First-principles data

Calculations on a missing nitrogen atom complexed with an iron-on-gallium substitution in wurtzite gallium nitride (charge +3, spin 5/2, about C3v symmetry, nucleus: Ga with 4 N at 1.93 to 2.08 Å, 4.41 Å from the atom with the most spin) with DD-PBE0 on HSE06 geometries yield a quadrupole coupling eQVzz/h of ⁶⁹Ga of 30.7 MHz and a net spin on the atom (in its Voronoi cell) of 0.019 electrons.

With DD-PBE0 on HSE06 geometries, we obtain for interstitial hydrogen complexed with a missing zinc atom in InGaZnO4 (IGZO) (space group P2/m, no. 10) (Ga and Zn ordered in rows, charge 0, spin 1/2, about C1 symmetry, nucleus: Ga with 5 O at 1.87 to 2.11 Å, 1.89 Å from the atom with the most spin) (remark: this charge is never the stable one) a quadrupole coupling eQVzz/h of ⁶⁹Ga of -12.9 MHz and a net spin on the atom (in its Voronoi cell) of -0.011 electrons.

With DD-PBE0 on HSE06 geometries, we obtain for interstitial N in beta-Ga2O3 (space group C2/m) (charge 0, spin 1/2, about C1 symmetry, nucleus: Ga with 6 O at 1.90 to 2.07 Å, 2.72 Å from the atom with the most spin) a quadrupole coupling eQVzz/h of ⁶⁹Ga of -13.3 MHz and a net spin on the atom (in its Voronoi cell) of 0.011 electrons.